Computed values

RPBE//rev-vdW-DF2 gives the reaction Ti(N(CH3)2)2Cl2* → Ti(CH3NCH2)(N(CH3)2)Cl2* + H* on Al-terminated Al3Ti(110) precovered with 7.1 CH3 per nm² (1.4 nm² cell) (remark: an adsorbed state may be short-lived; the layer has a lower arrangement that the search missed; the program warned about an electronic state; the search may have missed a lower arrangement of the layer; the layer is metastable; the reactant is unbound in this method, so this means little) an activation barrier from the adsorbed reactant of 3.09 eV. rev-vdW-DF2 predicts that the reaction cyclo[C(C(CH)(CH3))CHCHC(CH3)(O)CHCH]* → cyclo[C(C(CH)(CH3))CCHC(CH3)(O)CHCH]* + H* on Ru(10-11) (remark: this method missed its lab check) has an activation barrier from the adsorbed reactant of 0.36 eV. optB88-vdW//rev-vdW-DF2 predicts that the loss of the N(CH3)2 ligand from Al(N(CH3)2)Cl2* to form AlCl2* and N(CH3)2* on the Al-terminated (100) surface of NiAl (remark: the same calculation in rev-vdW-DF2 missed its lab check) has an activation barrier from the adsorbed reactant of 0.86 eV and an energy of the transition state relative to the gas-phase reactant of -2.30 eV. RPBE//rev-vdW-DF2 gives SiH2Cl2* dissociation into SiH2Cl* and Cl* on Si-terminated NiSi2(111) with 15.6 preadsorbed Ni atoms per nm² (periodic surface cell of 1.15 square nanometres) (remark: an adsorbed state may be short-lived; it may split as it lands) an activation barrier from the adsorbed reactant of 0.41 eV. RPBE//rev-vdW-DF2 gives H abstraction from CH3CH(CH3)OH* forming CH3C(CH3)OH* and H* on Mo(110) functionalized with 2.3 acac per nm² (1.75 nm² cell, acac: acetylacetonate) (remark: the layer has a lower arrangement that the search missed; the barrier may be too high, as the path starts above the reactants' lowest state; the reactant is unbound in this method, so this means little) an activation barrier from the adsorbed reactant of 1.36 eV. r²SCAN+rVV10//rev-vdW-DF2 gives the dissociation step *Hf(HCl)(NH2)Cl2 → *Hf(NH2)Cl2 + *HCl on the (100) facet of HfN terminated by both Hf and N (remark: the same calculation in rev-vdW-DF2 missed its lab check; freeing the products takes more than this barrier; a reactant or product has no intact minimum; further bonds break past the saddle) an activation barrier from the adsorbed reactant of 0.33 eV. optB88-vdW//rev-vdW-DF2 predicts that the O-elimination step cyclo[C(CH2O)CHCHCHCH]* → cyclo[C(CH2)CHCHCHCH]* + O* on an Rh(100) slab (remark: the same calculation in rev-vdW-DF2 missed its lab check) has an activation barrier from the adsorbed reactant of 0.91 eV. optB88-vdW//rev-vdW-DF2 gives the reaction SiH3Cl* → SiH2Cl* + H* on Ni/Si-terminated NiSi(111) precovered with 1.9 dmap per nm² (1.54 nm² cell, dmap: 1-dimethylamino-2-propoxide) (remark: the same calculation in rev-vdW-DF2 missed its lab check on clean surfaces' barriers; the layer has a lower arrangement that the search missed) an activation barrier from the adsorbed reactant of 0.15 eV and an energy of the transition state relative to the gas-phase reactant of -0.55 eV. optB88-vdW//rev-vdW-DF2 gives the reaction AlH(CH3)2* → AlH(CH3)* + CH3* on Al-terminated RuAl(100) precovered with 1.9 PF3 per nm² (1.07 nm² cell) (remark: the same calculation in rev-vdW-DF2 missed its lab check on clean surfaces' barriers; it may split as it lands) an activation barrier from the adsorbed reactant of 0.78 eV. optB88-vdW//rev-vdW-DF2 gives the reaction Ir(MeCp)(chd)* → Ir(chd)* + (MeCp)* on Ir(211) precovered with 1.6 (MeCp) per nm² (1.82 nm² cell, chd: 1,3-cyclohexadiene) (remark: the same calculation in rev-vdW-DF2 missed its lab check on clean surfaces' barriers; an adsorbate's ring lies on the surface, and has nearly left its metal) an activation barrier from the adsorbed reactant of 0.31 eV. RPBE//rev-vdW-DF2 predicts that the reaction Al(CH3)3* → Al(CH3)2* + CH3* on Al/Rh-terminated RhAl(110) precovered with 5.9 Cl per nm² (periodic surface cell of 1.01 square nanometres) (remark: the layer rearranges into a higher form than its reference, and a lower one may exist; the reactant is unbound in this method, so this means little) has an activation barrier from the adsorbed reactant of 0.06 eV. rev-vdW-DF2 gives the reaction CH2CH* → CH2* + CH* on Co/Si-terminated CoSi2(110) (remark: this method missed its lab check) an activation barrier from the adsorbed reactant of 1.16 eV. rev-vdW-DF2 gives breakdown of SiBr2(CH3)2 already adsorbed on tungsten (110) into SiBr2CH3* and CH3* (remark: this method missed its lab check; the path may rise further; only an estimate, as no saddle converged; further bonds break past the saddle) an activation barrier from the adsorbed reactant of 0.46 eV and an energy of the transition state relative to the gas-phase reactant of -0.44 eV. r²SCAN+rVV10//rev-vdW-DF2 predicts that the reaction Al(Me-amd)(C2H5)* → Al(Me-amd)* + C2H5* on Al/Cu-terminated η2-CuAl(001) (axes b < c < a) (Me-amd: N,N'-dimethylacetamidinate) (remark: the same calculation in rev-vdW-DF2 missed its lab check; a much lower path may exist) has an activation barrier from the adsorbed reactant of 1.69 eV. rev-vdW-DF2 predicts that the reaction Cu(P(CH3)3)(Cp)* → Cu(P(CH3)3)* + (Cp)* on Al-terminated θ-CuAl2(001) precovered with 6.6 CH3 per nm² (periodic surface cell of 1.83 square nanometres) (remark: this method missed its lab check on clean surfaces' barriers; the surface itself rearranges; the saddle has no imaginary mode on a rigid slab; the layer rearranges into a higher form than its reference, and a lower one may exist) has an activation barrier from the adsorbed reactant of 0.51 eV. RPBE//rev-vdW-DF2 gives the dissociation of adsorbed SiBr2I into adsorbed SiBr2 and I on Si/Ti-terminated C54 TiSi2(131) (a < b < c setting) (remark: a reactant or product has no intact minimum) an activation barrier from the adsorbed reactant of 0.04 eV. rev-vdW-DF2 gives the reaction Rh(CH2CHCH2)(CO)2* → Rh(CO)2* + CH2CHCH2* on Si-terminated MnP-type RhSi(011) (axes b < a < c) precovered with 3.8 CH2CHCH2 per nm² (1.58 nm² cell) (remark: this method missed its lab check on clean surfaces' barriers; the layer has a lower arrangement that the search missed; the saddle has no imaginary mode on a rigid slab; the surface itself rearranges) an activation barrier from the adsorbed reactant of 0.45 eV and an energy of the transition state less that on the clean surface, both relative to the gas of 1.41 eV. optB88-vdW//rev-vdW-DF2 gives CHCHCHC(a) → CCHCHC(a) + H(a) on the Al-terminated (10-11) face of Ni2Al3 (remark: the same calculation in rev-vdW-DF2 missed its lab check) an activation barrier from the adsorbed reactant of 1.68 eV. optB88-vdW//rev-vdW-DF2 predicts that CCN* → CN* + C* on Pt(111) (remark: the same calculation in rev-vdW-DF2 missed its lab check) has an activation barrier from the adsorbed reactant of 1.49 eV. optB88-vdW//rev-vdW-DF2 predicts that the reaction Co(tmeda)Cl2* → Co(tmeda)Cl* + Cl* on Co/Si-terminated CoSi(100) precovered with 5.1 CH3 per nm² (1.56 nm² cell, tmeda: tetramethylethylenediamine) (remark: the same calculation in rev-vdW-DF2 missed its lab check on clean surfaces' barriers; the barrier may be too high, as the path starts above the reactants' lowest state) has an activation barrier from the adsorbed reactant of 0.81 eV and an energy of the transition state relative to the gas-phase reactant of -1.37 eV. r²SCAN+rVV10//rev-vdW-DF2 gives the reaction Al(CH3)2Cl* → Al(CH3)Cl* + CH3* on Al/Sc-terminated Al3Sc(111) precovered with 2.5 Me-amd per nm² (2.03 nm² cell, Me-amd: N,N'-dimethylacetamidinate) (remark: the same calculation in rev-vdW-DF2 missed its lab check on clean surfaces' barriers; the layer rearranges into a higher form than its reference, and a lower one may exist) an activation barrier from the adsorbed reactant of 0.68 eV and an energy of the transition state relative to the gas-phase reactant of -0.65 eV.